Simulation summary

Calculations on an isolated neutral Sb–Hf atom pair (for the lowest-energy unrestricted determinant found) with scalar-relativistic r2SCAN yield a ⟨S²⟩(R = 1.5 Å) of 1.04, a ⟨S²⟩(R = 1.6 Å) of 1.08, a ⟨S²⟩(R = 1.8 Å) of 1.01, a ⟨S²⟩(R = 2 Å) of 0.76, a ⟨S²⟩(R = 2.2 Å) of 0.77 and a ⟨S²⟩(R = 2.4 Å) of 0.78.